Computed values

an As dangling bond (backed by two Ga and one Al) with added F near the interface of Al2O3 on As-terminated GaAs(001), 1.0 Å into the GaAs from interface 2, the lower As-terminated (001) face of GaAs against Al2O3 by HISS (remark: one site in one model; the site was built around H, so may be tight; a lower structure may be missing; the passivant doesn't stay bonded at the defect; the defect moves or rebonds away from this site; not checked against measurements) => binding energy (positive if bound) relative to a free F atom (Fermi level at the CBM of GaAs) 5.70 eV
N vacancy with added F near the interface of SiO₂ on the polar faces of GaN, SiO₂/GaN interface 1, gallium-polar (0001) orientation of the GaN, 1.3 Å into the GaN by r2SCAN (remark: one site in one model; the defect moves or rebonds away from this site; includes a wider rearrangement of the stack; a lower state of another sort isn't counted; its rebonding leaves an atom further out short of a bond; not checked against measurements) => binding energy (positive if bound) relative to a free F atom (Fermi level at the VBM of GaN) 3.20 eV, binding energy (positive if bound) relative to a free F atom (Fermi level at mid-gap of GaN) 4.38 eV
an N vacancy with added F near the interface of Al2O3 on GaN(0001), 1.5 Å into the GaN from interface 1, the Ga face, (0001), of GaN against Al2O3 by r2SCAN (remark: one site in one model; the defect moves or rebonds away from this site; includes a wider rearrangement of the stack; a lower state of another sort isn't counted; not checked against measurements) => binding energy (positive if bound) relative to a free F atom (Fermi level at the VBM of GaN) 3.43 eV
O-deficient site (V_O) with added F close to the a-HfO₂/a-Al₂O₃ interface, in the amorphous Al₂O₃, 0.9 Å away from interface 1 by r2SCAN (remark: one site in one model; not checked against measurements) => binding energy (positive if bound) relative to a free F atom (charge +1 before and after) 7.63 eV, binding energy (positive if bound) relative to a free F atom (Fermi level at the CBM of amorphous HfO2) 5.84 eV
regular Si–Si bond with a single additional F atom, near the SiO₂/Si-strained Si₀.₇₅Ge₀.₂₅(001) interface, 1.6 Å from interface 1 on the Si₀.₇₅Ge₀.₂₅ side by r2SCAN (remark: one site in one model; not checked against measurements) => binding energy (positive if bound) relative to a free F atom (charge +1 before and after) 5.49 eV, binding energy (positive if bound) relative to a free F atom (Fermi level at the VBM of Si0.75Ge0.25) 4.17 eV, binding energy (positive if bound) relative to a free F atom (Fermi level at mid-gap of Si0.75Ge0.25) 3.88 eV
Si dangling bond (backed by three Si) with added F near the interface of HfO2/SiO2 on Si(001), 0.6 Å below the upper SiO₂/Si(001) interface (interface 1), in the Si by HSE06 (remark: one site in one model; the site was built around H, so may be tight; a lower structure may be missing; not checked against measurements) => binding energy (positive if bound) relative to a free F atom (charge 0 before and after) 5.66 eV, binding energy (positive if bound) relative to a free F atom (Fermi level at the VBM of Si) 5.66 eV, binding energy (positive if bound) relative to a free F atom (Fermi level at mid-gap of Si) 5.66 eV, binding energy (positive if bound) relative to a free F atom (Fermi level at the CBM of Si) 5.35 eV
near-interface V_O–F complex for Hf₀.₅Zr₀.₅O₂/SiO₂ on Si(001), 0.1 Å into the amorphous SiO2 from interface 2, the first interface of SiO2 with Hf0.5Zr0.5O2 by HSE06 (remark: one site in one model; not checked against measurements) => binding energy (positive if bound) relative to a free F atom (charge +1 before and after) 6.91 eV, binding energy (positive if bound) relative to a free F atom (Fermi level at the VBM of Si) 5.92 eV, binding energy (positive if bound) relative to a free F atom (Fermi level at mid-gap of Si) 6.48 eV, binding energy (positive if bound) relative to a free F atom (Fermi level at the CBM of Si) 6.80 eV
an O vacancy with added F near the interface of amorphous ZrO2 on amorphous SiO2, 1.2 Å into the amorphous ZrO2 from interface 1 by HISS (remark: one site in one model; includes a wider rearrangement of the stack; its depth differs with its charge; not checked against measurements) => binding energy (positive if bound) relative to a free F atom (charge +1 before and after) 7.22 eV, binding energy (positive if bound) relative to a free F atom (Fermi level at the CBM of amorphous ZrO2) 5.70 eV
an O vacancy with added F near the interface of monoclinic HfO2(001) on amorphous SiO2, 0.2 Å into the monoclinic HfO2 from interface 1 by HSE06 (remark: one site in one model; the defect moves or rebonds away from this site; includes a wider rearrangement of the stack; not checked against measurements) => binding energy (positive if bound) relative to a free F atom (charge 0 before and after) 5.27 eV
N substituting for O, with F added, near the a-Al₂O₃/a-InGaZnO₄ interface, in the amorphous InGaZnO₄, 2.5 Å away from interface 1 by HSE06 (remark: one site in one model; includes a wider rearrangement of the stack; an unsure charge correction; not checked against measurements) => binding energy (positive if bound) relative to a free F atom (charge +4 before and after) 3.69 eV
F added to a regular Si-Si bond near the interface of SiO₂ on unstrained Si₀.₅Ge₀.₅(001), 0.7 Å from interface 2 on the Si₀.₅Ge₀.₅ side by HSE06 (remark: one site in one model; not checked against measurements) => binding energy (positive if bound) relative to a free F atom (charge 0 before and after) 3.45 eV, binding energy (positive if bound) relative to a free F atom (Fermi level at the VBM of Si0.5Ge0.5) 3.95 eV
Se vacancy plus one F atom near the interface of amorphous Al₂O₃ on monolayer WSe₂, 1.6 Å from interface 1, on the WSe₂ monolayer side by HSE06+D3(BJ) (remark: one site in one model; not checked against measurements) => binding energy (positive if bound) relative to a free F atom (Fermi level at the CBM of monolayer WSe2) 5.91 eV
•N≡Si2Ga dangling bond with an added F, near the interface of Si₃N₄ on polar-face Al₀.₂₅Ga₀.₇₅N, 1.1 Å into amorphous Si₃N₄ from interface 1 (metal-polar Al₀.₂₅Ga₀.₇₅N(0001)/Si₃N₄) by r2SCAN (remark: one site in one model; the site was built around H, so may be tight; a lower structure may be missing; a nearby site is lower; a lower state of another sort isn't counted; not checked against measurements) => binding energy (positive if bound) relative to a free F atom (charge 0 before and after) 0.76 eV
F-decorated O vacancy near the SiO₂/Si(001) interface in model 3, in the amorphous SiO₂, 1.8 Å away from interface 1 by HSE06 (remark: one site in one model; not checked against measurements) => binding energy (positive if bound) relative to a free F atom (Fermi level at the VBM of Si) 5.03 eV, binding energy (positive if bound) relative to a free F atom (Fermi level at mid-gap of Si) 4.47 eV
N on O's site with added F near the interface of amorphous SiO2 on amorphous InGaZnO4, 3.0 Å into the amorphous InGaZnO4 from interface 1 by HSE06 (remark: one site in one model; includes a wider rearrangement of the stack; its depth differs with its charge; not checked against measurements) => binding energy (positive if bound) relative to a free F atom (charge +1 before and after) 3.19 eV
O vacancy with added F near the Al₂O₃/4H-SiC(0001) interface, 0.8 Å into a-Al₂O₃ from interface 1 (a-Al₂O₃ on Si-face (0001) 4H-SiC) by HISS (remark: one site in one model; includes a wider rearrangement of the stack; not checked against measurements) => binding energy (positive if bound) relative to a free F atom (charge 0 before and after) 4.28 eV, binding energy (positive if bound) relative to a free F atom (Fermi level at mid-gap of 4H-SiC) 6.43 eV, binding energy (positive if bound) relative to a free F atom (Fermi level at the CBM of 4H-SiC) 5.35 eV